First-principles data

We ran LAK on r2SCAN geometries on an O atom (bonded to 3 Ga; 3.48 Å from the defect) at interstitial H (charge -1; as H on metal; nearest metals Ga at 1.6 Å, Zn at 1.8 Å, Ga at 2.8 Å, Ga at 2.9 Å and Ga at 3.0 Å) in a-In–Ga–Zn–O with cation ratio In:Ga:Zn = 1:4:1 (remark: such values missed their lab check; a learned potential made the glass; usually not the lowest form at this charge) and found that its ¹⁷O NMR quadrupolar coupling parameter C_Q is 5.87 MHz.

When Rh_i in amorphous SnO2 (charge +3, mean over cells' lowest sites) is calculated with r²SCAN (remark: a learned potential made the glass; charge or spin leaves the guest in some cells), the electrons lost by Rh according to Bader charge analysis is 1.48 e and the total magnetization is 1 μB.

We ran PBEsol on HSE06 geometries on O on P's site next to O on P's site in zinc-blende InP (F-43m) (charge +1, spin 1/2, about Cs symmetry, nucleus: P with 4 In at 2.56 Å, 6.53 Å from the atom with the most spin, mean of 2 alike) (remark: this charge is never the stable one) and found that its integrated spin magnetization in the atom's Voronoi volume is 0.013 electrons.

We ran ωB97M-V//ωB97X-D3(BJ) on the pre-reaction complex for the gas-phase abstraction reaction Ga(C2H5)3 + CH3 → Ga(C2H4)(C2H5)2 + CH4 (doublet) (remark: not checked against measurements) and found that its H(298 K) − ΣH(free reactants, 298 K) is -21.7 kJ/mol.

We ran r2SCAN on HSE06 geometries on a pair made of a Ca substitutional on Al and a Ge substitutional on Al in alpha-aluminum(III) oxide (R-3c) (charge +2, spin 1, about C1 symmetry, nucleus: O with 4 Al at 1.88 to 2.15 Å and 1 O at 2.13 Å, 7.14 Å from the atom with the most spin) (remark: in a test radical the isotropic part was over 25% off the all-electron value) and found that its Fermi contact hyperfine coupling a_iso of ¹⁷O is -38.2 MHz and its A_dip(¹⁷O) (A∥ = A_iso + 2A_dip) is -36.3 MHz.

We ran r2SCAN on HSE06 geometries on a pair made of a Be substitutional on B and a C substitutional on N in h-boron nitride (P6_3/mmc) (at the measured lattice, charge 0, spin 1, about C2v symmetry, nucleus: C with 2 B at 1.50 Å and 1 Be at 1.76 Å, part of the defect and with the most spin) (remark: the ground state is unsure) and found that its integrated spin magnetization in the atom's Voronoi volume is 1.229 electrons.

We ran DD-PBE0 on HSE06 geometries on a pair made of a Mg substitutional on In and a Zn substitutional on In in bixbyite diindium trioxide (charge -1, spin 1/2, on the In site with 6 O at a mean 2.18 Å and the In site with 6 O at a mean 2.19 Å, about C1 symmetry, nucleus: O with 4 In at 2.15 to 2.25 Å, 2.71 Å from the atom with the most spin) (remark: this charge is never the stable one) and found that its Fermi contact hyperfine coupling a_iso of ¹⁷O is -7.83 MHz, its A_dip(¹⁷O) (A∥ = A_iso + 2A_dip) is -9.62 MHz, its ¹⁷O nuclear quadrupole coupling e²Qq/h is -1.07 MHz and its integrated spin magnetization in the atom's Voronoi volume is 0.051 electrons.

We ran PBE0-D3(BJ)/SMD//B3LYP-D4 on HF2⁻-induced cleavage of the In-O bond in the In(OH)2(H2O)-OSn(OH)3 cluster model of an In, Ga, Zn or Sn oxide (e.g. IGZO or ITO), in aqueous solution (3 further explicit waters, etchant at 1 mol/L, a path on which the metal first binds the new group) (remark: this method missed its lab check; the metal has fewer neighbors than in many solids, so may react far more easily than its film; the metal may hold too few waters; ωB97M-V's barriers on metals are below measured ones; forms with a further bridge, which can be much lower, were left out) and found that its free energy of activation ΔG_act (25 °C, max. rise from reactants or any prior minimum) is 48.2 kJ/mol and its common logarithm of the transition-state theory (TST) rate per bond per second in 1 molar etchant at 25 °C is 4.3.

When an As substitutional on O in rhombohedral yttrium oxide fluoride is calculated with DD-RSH-CAM (remark: a charge may not be stable; this method missed its lab check on levels), the FWHM at 300 K of the luminescence from hole capture by a centre of charge -1 is 0.61 eV.

We ran HSE06 on r2SCAN+rVV10 geometries on a free-standing (010) film of 6 cation layers cut from non-polar orthorhombic (Pbcn) HfO2 (indexed on a 4.9 × 5.7 × 5.2 Å cell, with 1 H2O taken up on each face per 25 Å² cell) (remark: not checked against measurements; it may have no barrier to the lower form; sensitive to the arrangement of H; only metastable; the k-mesh can miss a band edge) and found that its mean ionization potential (IP) of the top and bottom surfaces is 7.83 eV, its electron affinity averaged over both surfaces is 1.58 eV and its calculated electronic band gap (counting any surface states) is 6.24 eV.

When Bi on Ga's site in β-Ga2O3 (C2/m) (octahedral Ga site, neutral, 1e20 defects/cm³) is calculated with HSE06 (partly with r2SCAN force constants) + T-matrix and Boltzmann transport (remark: the same calculation in r2SCAN missed its lab check; the longest shear waves are probably too slow), the avg. phonon-defect scattering rate (ΔM only, f = 1 THz) is 0.39 ns⁻¹.

When the elementary step CH3NH* + * → CH2NH* + H* on Ni2Al3(10-11) with Al termination is calculated with optB88-vdW//rev-vdW-DF2 (remark: not checked against measurements), the ΔE of reaction with adsorbates at infinite separation is -0.02 eV.

We ran DD-PBE0 on F on O's site in amorphous In-Ga oxide (In:Ga = 2:1) (at an O site originally bonded to Ga at 1.86 Å, Ga at 1.94 Å, In at 2.26 Å) (remark: a learned potential made the glass; not checked against measurements; one site in one model) and found that its Fermi level, counted upwards from the conduction band minimum, at which the ion takes two electrons and parts into a neutral O vacancy and a distant ion (charge +1) is 0.82 eV.

When monoclinic (P21/c) Hf0.75Zr0.25O2 with Ge on 3.12% of the cation sites (stress-free, one quasi-random Hf23Zr8GeO64 cell) is calculated with PBEsol (remark: not checked against measurements), the calculated electronic band gap (counting any defect levels) is 3.58 eV.

When the reaction Ti(CH3)2Cp2* → Ti(CH2)(CH3)Cp2* + H* on Si-terminated C54-TiSi2(111) precovered with 13.2 H per nm² (1.82 nm² cell) is calculated with r2SCAN+rVV10//rev-vdW-DF2 (remark: the same calculation in rev-vdW-DF2 missed its lab check on clean surfaces' barriers; the layer has a lower arrangement that the search missed; the barrier may be too high, as the path starts above the reactants' lowest state; the surface itself rearranges; counts from the reactant's rearranged layer; the top may be too high, as its layer is in a higher form than the reactant's; the search may have missed a lower arrangement of the layer; may include a further rebuilding of the surface; only an estimate, as no saddle converged), the saddle-point energy with respect to the gaseous reactant is 1.48 eV and the ETS(covered) − ETS(clean), both relative to the gas phase is 1.71 eV.

When a free-standing (011) film of 16 cation layers cut from polar orthorhombic (Pca21) Hf0.5Zr0.5O2 (polar axis c, Hf and Zr in alternate planes, bare) is calculated with r2SCAN+rVV10 (remark: not checked against measurements; it may have no barrier to the lower form; only metastable), the average bond length of 2-fold coordinated O at the negative polar surface is 2.00 Å, the mean Bader charge on O atoms coordinated to 2 cations on the negatively poled surface is -1.25 e, the average bond length of 3-fold coordinated O at the negative polar surface is 2.12 Å and the mean Bader charge on O atoms coordinated to 3 cations on the negatively poled surface is -1.31 e.